First-principles data

W2Se3Te [P3m1], -1% biaxial strain in the (0001) plane / PBE+D3(BJ) / calculated min. direct gap: 1.336 eV